Cu<sub>2</sub>BeO<sub>3</sub> (I-4m2, no. 119) | DFT (PBEsol) | energy width of the frontier d-orbital band: 1.47 eV | maximum hopping amplitude t<sub>max</sub> of the frontier d bands: 0.156 eV | dimension of the network formed by the dominant hoppings t<sub>ij</sub>: 2 | energy spread of the frontier d-orbital levels: 0.00 eV
CuSO<sub>4</sub> (P4/n, no. 85) | DFT (PBEsol) | energy width of the frontier d-orbital band: 0.97 eV | maximum hopping amplitude t<sub>max</sub> of the frontier d bands: 0.076 eV | dimension of the network formed by the dominant hoppings t<sub>ij</sub>: 2 | energy spread of the frontier d-orbital levels: 0.00 eV
Cu(OH)F (Pc) | DFT (PBEsol) | energy width of the frontier d-orbital band: 1.53 eV | maximum hopping amplitude t<sub>max</sub> of the frontier d bands: 0.160 eV | dimension of the network formed by the dominant hoppings t<sub>ij</sub>: 2 | energy spread of the frontier d-orbital levels: 0.00 eV
Li<sub>2</sub>CuO<sub>2</sub> (Immm, no. 71) | DFT (PBEsol) | energy width of the frontier d-orbital band: 1.13 eV | maximum hopping amplitude t<sub>max</sub> of the frontier d bands: 0.081 eV | dimension of the network formed by the dominant hoppings t<sub>ij</sub>: 3 | energy spread of the frontier d-orbital levels: 0.00 eV
KVOF<sub>3</sub> (Cm, no. 8) | DFT (PBEsol) | energy width of the frontier d-orbital band: 0.75 eV | maximum hopping amplitude t<sub>max</sub> of the frontier d bands: 0.096 eV | dimension of the network formed by the dominant hoppings t<sub>ij</sub>: 2 | energy spread of the frontier d-orbital levels: 0.00 eV
K<sub>2</sub>V<sub>4</sub>O<sub>9</sub> (I-4, no. 82), bands: r2scan | r2SCAN meta-GGA | energy width of the frontier d-orbital band: 0.75 eV | maximum hopping amplitude t<sub>max</sub> of the frontier d bands: 0.185 eV | dimension of the network formed by the dominant hoppings t<sub>ij</sub>: 0.00 | energy spread of the frontier d-orbital levels: 0.00 eV
Cu(OH)Cl (P2<sub>1</sub>, no. 4) | DFT (PBEsol) | energy width of the frontier d-orbital band: 1.40 eV | maximum hopping amplitude t<sub>max</sub> of the frontier d bands: 0.195 eV | dimension of the network formed by the dominant hoppings t<sub>ij</sub>: 1 | energy spread of the frontier d-orbital levels: 0.56 eV
K2AgF4 (P21/c) | DFT (PBEsol) | energy width of the frontier d-orbital band: 0.55 eV | maximum hopping amplitude t<sub>max</sub> of the frontier d bands: 0.088 eV | dimension of the network formed by the dominant hoppings t<sub>ij</sub>: 1 | energy spread of the frontier d-orbital levels: 0.00 eV
MgV<sub>2</sub>O<sub>5</sub> (Cmcm, no. 63), bands: r2scan | r2SCAN meta-GGA | energy width of the frontier d-orbital band: 1.06 eV | maximum hopping amplitude t<sub>max</sub> of the frontier d bands: 0.102 eV | dimension of the network formed by the dominant hoppings t<sub>ij</sub>: 2 | energy spread of the frontier d-orbital levels: 0.00 eV
VMoO<sub>5</sub> (P4/n, no. 85), bands: r2scan | r2SCAN meta-GGA | energy width of the frontier d-orbital band: 1.22 eV | maximum hopping amplitude t<sub>max</sub> of the frontier d bands: 0.143 eV | dimension of the network formed by the dominant hoppings t<sub>ij</sub>: 2 | energy spread of the frontier d-orbital levels: 0.00 eV
KCuGaF<sub>6</sub> (P4mm, no. 99), bands: r2scan | r2SCAN meta-GGA | energy width of the frontier d-orbital band: 2.19 eV | maximum hopping amplitude t<sub>max</sub> of the frontier d bands: 0.268 eV | dimension of the network formed by the dominant hoppings t<sub>ij</sub>: 2 | energy spread of the frontier d-orbital levels: 0.50 eV
BaCuF<sub>4</sub> (Cmc2<sub>1</sub>, no. 36), bands: r2scan | r2SCAN meta-GGA | energy width of the frontier d-orbital band: 1.79 eV | maximum hopping amplitude t<sub>max</sub> of the frontier d bands: 0.292 eV | dimension of the network formed by the dominant hoppings t<sub>ij</sub>: 2 | energy spread of the frontier d-orbital levels: 0.62 eV
Rb2CuBr2Cl2 (Cmce) | DFT (PBEsol) | energy width of the frontier d-orbital band: 0.53 eV | maximum hopping amplitude t<sub>max</sub> of the frontier d bands: 0.056 eV | dimension of the network formed by the dominant hoppings t<sub>ij</sub>: 1 | energy spread of the frontier d-orbital levels: 0.00 eV
PbCuF<sub>6</sub> (P-1, no. 2) | DFT (PBEsol) | energy width of the frontier d-orbital band: 0.68 eV | maximum hopping amplitude t<sub>max</sub> of the frontier d bands: 0.067 eV | dimension of the network formed by the dominant hoppings t<sub>ij</sub>: 3 | energy spread of the frontier d-orbital levels: 0.23 eV
CaV2O5 (Pmmn), bands: r2scan | r2SCAN meta-GGA | energy width of the frontier d-orbital band: 1.23 eV | maximum hopping amplitude t<sub>max</sub> of the frontier d bands: 0.237 eV | dimension of the network formed by the dominant hoppings t<sub>ij</sub>: 0.00 | energy spread of the frontier d-orbital levels: 0.00 eV
KPdF<sub>4</sub> (C2/c, no. 15), bands: r2scan | r2SCAN meta-GGA | energy width of the frontier d-orbital band: 2.31 eV | maximum hopping amplitude t<sub>max</sub> of the frontier d bands: 0.340 eV | dimension of the network formed by the dominant hoppings t<sub>ij</sub>: 2 | energy spread of the frontier d-orbital levels: 1.21 eV